Computed values

crystal & symmetry & system & theory & remark & result \\
\hline
InGaZnO4 in a low-density amorphous state at 5.53 g/cm³ & - & Zn atom (bonded to 4 O; to 5 O without the defect; 2.51 Å from the defect) at an O vacancy (charge 0; the missing O was bonded to 2 Ga and 3 Zn; nearest metals Zn at 1.7 Å, Ga at 1.7 Å, Ga at 2.3 Å, Zn at 2.4 Å and Zn at 2.5 Å) & r²SCAN & not checked against measurements; a learned potential made the glass; with the core hole its sign may differ & initial-state Zn 1s core-level shift (CLS) from the mean Zn binding energy in the defect-free film 0.38 eV; initial-state ΔBE(Zn 1s) vs. the same atom without the defect 0.30 eV \\
gaseous RuO & - & name: ruthenium monoxide & PBE0-D3(BJ)//ωB97X-D3(BJ) & not checked against measurements; a ground state's spin is unsure & IP_ad 8.81 eV \\
dissociation of adsorbed CH3C(C)NH2 into adsorbed CH3C(C)NH and H on Rh(111) & - & - & optB88-vdW//rev-vdW-DF2 & the same calculation in rev-vdW-DF2 missed its lab check & Ea from the adsorbed reactant 1.10 eV \\
hydroxylated α-Al2O3(0001), with 15.3 bridging OH per nm² & - & band of the Al-O stretch of OH bonded to two Al (mixed with the motion of the slab's own bonds; one mode per cell) at the reacting site after the step O-H* + SiCl4 → O-SiCl3* + HCl, 1.4 nm² cell & r2SCAN+rVV10 & such values missed their lab check in r2SCAN+rVV10; the product may have lower forms; less sure, as it couples to atoms that were held & harmonic frequency ω 682 1/cm \\
clean anatase TiO2(101) surface & - & ordered monolayer of the phosphonic acid C11H25O4P (R-PO(OH)2 → RPO3H* + H*, R = 11-hydroxyundecyl, H* on a surface anion), coverage 3.45 molecules nm⁻², 2 per surface cell & rev-vdW-DF2 & - & number of gauche defects in the chains 0 per cell; average number of bonds to the surface 1.5 per molecule; mean bond length between adsorbate O and surface Ti 2.00 Å \\
amorphous HfO2 with 6.7 OH per nm² & - & tetrakis(dimethylamido)hafnium adsorbed on a full inhibitor layer of butylphosphonic acid (bound by BuPO3H2 + OH* → PC4H10O3* + H2O; 3.3 per nm²), 1.19 nm² cell, gas at 10 Pa & transition-state theory on optB88-vdW//r2SCAN+rVV10 & not checked against measurements; one patch of a glass that a learned potential made; with estimated vibrations & log₁₀ of the equilibrium fractional surface coverage of the undissociated molecule at 250 °C, reactions excluded -6.0 \\
GeAsSe & Pnna & Si interstitial (Si_i) & DD-RSH-CAM & a charge may not be stable; a lower state may be missing; this method missed its lab check & (+4/+2) transition level above the valence band 0.15 eV; (+4/+2) transition level below the conduction band 2.33 eV \\
polar orthorhombic (Pca21) HfO2 with Ti on 6.25% of the cation sites & - & (001)-oriented film at 0% biaxial strain, single Hf30Ti2O64 special quasirandom structure & GGA-PBEsol & not checked against measurements & a-axis length 5.219 Å; lattice constant b 4.999 Å; cell parameter c 5.028 Å \\
RhSi & Pnma & (011) surface, outer planes as cut: Si2/Rh2/Rh2/Si2 at depths of 0.0/0.7/1.0/1.7 Å, axes: 5.6 × 3.1 × 6.4 Å & RPBE//rev-vdW-DF2 & not checked against measurements & electron work function 4.54 eV \\
decomposition of adsorbed Al(C2H5)F2 to adsorbed AlF2 and adsorbed C2H5 on Al/Ni-terminated NiAl(110) & - & - & harmonic transition-state theory on RPBE//rev-vdW-DF2 & - & log10 k_fwd (s⁻¹) at 200 °C 3.3; log10 k_fwd (s⁻¹) at 300 °C 4.9; log10 k_fwd (s⁻¹) at 400 °C 6.1; log10(k_rev/s⁻¹) at 300 °C, per site at unit coverages 9.8; reactive sticking coefficient at 300 °C (log10) -5.1 \\
Si(100)-(2×1), with one H on each dimer atom & - & band of the rock of CH3 bonded to C (mixed with the rock of CH2 bonded to C and N; the highest in wavenumber of 4 such; one mode per cell) at the reacting site after the step Si-H* + Hf(NEtMe)4 → Si-Hf(NEtMe)3* + HNEtMe, 1.2 nm² cell & r2SCAN+rVV10 & not checked against measurements; this method's intensities are noisy on Si and Ge, and weak ones by twofold or more; the product may have lower forms & IR band intensity per simulation cell (electric field along the surface normal) 1.9 km/mol \\
beta-Si3N4 & - & O-Si pair (O_N–Si_N), charge -2, C1 symmetry, local vibrational mode: the only one, in a phonon gap & HSE06 at r2SCAN's lattice & its lab check passed, but had no case like this; may lie within the host's longitudinal optical band & harmonic frequency ω 756 1/cm \\
gas-phase dissociative ionization e⁻ + GeMe(OH) → Ge(OH) + CH3⁺ + 2 e⁻ & - & - & ωB97M-V//ωB97X-D3(BJ) & not checked against measurements & 0 K thermochemical limit for the reaction 12.52 eV \\
wurtzite GaN with Zn on 12.5% of the cation sites and Sn on 12.5% of the cation sites & - & stress-free, one quasi-random Ga36Zn6Sn6N48 cell & r2SCAN+rVV10 & - & average Bader charge of Ga 1.66 e; average Bader charge of Sn 2.03 e; average Bader charge of Zn 1.12 e; average Bader charge of N -1.64 e \\
amorphous In-Ga oxide (In:Ga = 3:1) & - & Ga atom (bonded to 5 O; to 4 O without the defect; 3.73 Å from the defect) at an O vacancy (charge 0; the missing O was bonded to 3 In and 1 Ga; nearest metals Ga at 1.5 Å, In at 1.8 Å, In at 2.4 Å, In at 3.3 Å and Ga at 3.3 Å) & r²SCAN & such values missed their lab check; a learned potential made the glass & ⁷¹Ga quadrupolar coupling constant C_Q -21.4 MHz; EFG asymmetry parameter η 0.63 \\
WSi2 & I4/mmm & Ni diffusion by exchange with a vacancy, on the W sublattice, in a pair with one W vacancy & PBEsol on r2SCAN geometries & not checked against measurements; may not be converged with the cell's size & Eb(solute–vacancy), with Eb > 0 for attraction 0.29 eV \\
hydroxylated monoclinic ZrO2(-111) with 4.5 bridging OH nm⁻² & - & H2O adsorbed on a full inhibitor layer of aniline (bound by aniline + OH* → C6H6N* + H2O; 2.3 per nm²), 1.33 nm² surface unit cell & transition-state theory on optB88-vdW//r2SCAN+rVV10 & r2SCAN+rVV10 missed its lab check on layers' densities and losses & activation energy for molecular desorption from the Arrhenius equation at 250 °C 0.76 eV; decadic logarithm of the molecular desorption rate constant in s⁻¹ at 150 °C 7.2; decadic logarithm of the molecular desorption rate constant in s⁻¹ at 250 °C 8.9; decadic logarithm of the molecular desorption rate constant in s⁻¹ at 350 °C 10.1; decadic logarithm of the molecular desorption rate constant in s⁻¹ at 450 °C 10.9 \\
monoclinic (P21/c) HfO2 with La on 12.5% of the cation sites and Mo on 6.25% of the cation sites & - & stress-free, one quasi-random Hf26La4Mo2O64 cell & r2SCAN+rVV10 & the monoclinic phase is strongly distorted & effective CN of La 6.8; mean bond distance of La to its bonded neighbours 2.396 Å; effective CN of Hf 6.1; mean bond distance of Hf to its bonded neighbours 2.109 Å; effective CN of Mo 5.3; mean bond distance of Mo to its bonded neighbours 1.892 Å \\
clean (0001) surface of cobalt & - & surface Co atom (bonded to 9 Co, and to 2 C and Ru of the adsorbate; level with the adsorbate-free surface's top heavy atom) beside the adsorbed product of the step Ru(dmbd)(CO)3 → Ru(dmbd)(CO)2* + CO* (dmbd = 2,3-dimethylbutadiene), surface coverage 1.19 nm⁻² & r2SCAN ΔSCF on r2SCAN+rVV10 geometries & its lab check passed, but had no case like this; the product may have lower forms; about the mean of a spin-split line & Co 2p3/2 core-level shift with respect to the substrate line -0.08 eV; initial-state contribution to the substrate-referenced cobalt 2p3/2 binding-energy shift -0.07 eV; Co 2p3/2 XPS shift due to final-state effects, measured from the substrate's own peak -0.01 eV \\
B–O bond cleavage in B(OH)2-OB(OH)2 (a cluster model of B2O3) by HF2⁻ in aqueous solution & - & explicit solvation by 3 further H2O, 1 mol dm⁻³ etchant, by an associative mechanism & DLPNO-CCSD(T)/CBS//B3LYP-D4 plus ωB97M-V/SMD solvation & this method missed its lab check & Gibbs free energy barrier at 25 °C (largest rise from the reactants or any preceding minimum) 57.5 kJ mol⁻¹; log10(k_Eyring/s⁻¹) per bond at 25 °C with 1 mol/L etchant 2.7 \\
bare tungsten(110) & - & reaction MoO2Cl2 → MoO2Cl2* (between the inhibitors) at a full inhibitor layer of butylphosphonic acid (bound by BuPO3H2 → PC4H10O3* + ½ H2; 5.4 per nm²), less one molecule per cell,, 1.48 nm² surface unit cell & r2SCAN+rVV10 & not checked against measurements; the adsorbed precursor is ionized, so this holds only at about one per cell; the inhibitors move aside, over an unknown barrier; the reference layer relaxed to a lower form; the top may be a constrained point on the way into the layer & Ea from the adsorbed state 0.64 eV \\
amorphous In-Ga-Zn oxide (In:Ga:Zn = 3:1:1) & - & O atom (neighbours Zn at 1.95 Å (which has 4 O), In at 2.08 Å (4 O), In at 2.20 Å (6 O), Zn at 2.22 Å (5 O); 2.69 Å from the defect) at an O vacancy holding one H (charge +1; as H on metal; the missing O was bonded to 1 In and 3 Zn; nearest metals In at 2.0 Å, Zn at 2.1 Å, Zn at 2.2 Å, Zn at 2.7 Å and Zn at 3.2 Å) & r²SCAN & not checked against measurements; a learned potential made the glass; without the cell's charged background, about 0.2 eV higher per unit of positive charge; with the core hole its sign may differ & initial-state O 1s core-level shift (CLS) from the mean O binding energy in the defect-free film 0.23 eV; initial-state ΔBE(O 1s) vs. the same atom without the defect 0.42 eV \\
isolated Sc⁰–Sc⁰ atom pair & - & different orbitals for different spins, lowest state found & scalar-relativistic r2SCAN & spin-contaminated, so the true ground state's may differ & excess of α over β electrons at an interatomic distance of 0.9 Å 0.00 \\
gas-phase ion-pair production with cation rearrangement (e⁻ + SiCl3(OCH2CF3) → SiCl3⁻ + OCH2CF3⁺ + e⁻) & - & - & r2SCAN-D4//ωB97X-D3(BJ) & not checked against measurements & 0 K thermochemical limit for the reaction 9.92 eV \\
Al(C2H5)F* → Al(C2H5)* + F* on the Al-terminated RuAl(100) surface & - & - & harmonic transition-state theory on r2SCAN+rVV10//rev-vdW-DF2 & the same calculation in rev-vdW-DF2 missed its lab check on barriers & log10 k_fwd (s⁻¹) at 200 °C 1.3; log10 k_fwd (s⁻¹) at 300 °C 3.3; log10 k_fwd (s⁻¹) at 400 °C 4.8; log10(k_rev/s⁻¹) at 300 °C, per site at unit coverages 10.3 \\
Si(nPr)Cl3 adsorbed on bare TiN(100) & - & associative (non-dissociative) adsorption at 0.86 nm⁻² & r2SCAN+rVV10 & at best metastable, as a reacted form is lower in r2SCAN+rVV10; a bond of the surface opens & adsorbate charge state from Bader charge analysis (net charge, electron gain negative) -0.05 e; Φ(with adsorbate) − Φ(without adsorbate) 0.58 eV \\
SiH2I2 adsorbed on Ni-terminated δ-Ni2Si(100) (axes b < a < c) & - & - & RPBE//rev-vdW-DF2 & the same calculation in rev-vdW-DF2 missed its lab check on binding energies; an adsorbate has partly split; some starts fell apart, so it may be short-lived & Gibbs adsorption energy within the harmonic approximation at 200 °C and 10 Pa 0.00 eV; Gibbs adsorption energy within the harmonic approximation at 300 °C and 10 Pa 0.27 eV; Gibbs adsorption energy within the harmonic approximation at 400 °C and 10 Pa 0.55 eV \\
Ni vacancy on the Ni/Si-terminated (110) surface of L1_2 Ni3Si & - & unreconstructed surface, lowest-energy termination & GGA-PBEsol & the same calculation in r2SCAN missed its lab check on pure metals' adatoms; a lower path may exist & migration barrier across [001] 1.94 eV; sum of formation and migration energies for diffusion across [001], stoichiometric composition at 300 °C 2.44 eV \\
1st TS of Zr-O scission in ZrO2 wet etching (etchant NH3, water solvent, cluster model Zr(OH)3-OZr(OH)3) & - & 3 further explicit waters, etchant at 1 mol/L, a path on which the metal first binds the new group; at this point: Zr-N forms & B3LYP-D4/C-PCM & - & Zr-O bond distance (bond to the leaving group) 2.205 Å; imag. freq. (abs. value) 145 1/cm; length of the forming Zr–N bond 3.228 Å; ∠(forming bond, bond to LG) 94 degrees \\
the gas-phase reaction SiBrI3 → SiI3 + Br & - & - & a collision-limit estimate on ωB97M(2)//PBE0-D3(BJ) with Lindemann falloff & not checked against measurements & log10(k_max / s⁻¹) at 300 °C in 100 Pa N2, with k_max an upper bound on the rate constant -15.6 \\
aqueous cleavage of the Si-Cl bond of Si(OSiH3)(OH)2-Cl (a cluster model of SiO2 with leftover Cl) by water (helped by HF) & - & explicit solvation by 3 further H2O, 1 mol dm⁻³ etchant, by an associative mechanism & PBE0-D3(BJ)/SMD//B3LYP-D4 & this method missed its lab check & ΔG of the reactant complex vs. separated reactants (25 °C) 16.9 kJ mol⁻¹; relative Gibbs energy of TS1 (Si-O bond forming and H transfer, 25 °C, separated reactants taken as zero) 50.4 kJ mol⁻¹; G_rel of the intermediate (adduct, 25 °C, separated reactants as reference) 31.5 kJ mol⁻¹; ΔG(separated reactants → TS2) for Si–Cl bond cleavage with transfer of hydrogen at 25 °C 33.0 kJ mol⁻¹; ΔG(separated reactants → product complex) at 25 °C -18.7 kJ mol⁻¹ \\
Ge dangling bond (backed by two O and one Ge) with added H near the interface of GeO2 on Ge(001) (model 2) & - & 1.2 Å into the a-GeO2 from interface 1 & r²SCAN & one site in one model; a lower structure may be missing; not checked against measurements & binding energy Eb (> 0 if bound) with respect to the H interstitial 8.6 Å deep in Ge, for EF at the Ge VBM 1.99 eV; binding energy with respect to the hydrogen interstitial 8.6 Å deep in the germanium (positive when bound) for a Fermi level in the middle of the germanium band gap 2.26 eV; Eb (relative to H_i at 8.6 Å depth in Ge, EF = EC of Ge, positive if bound) 2.26 eV \\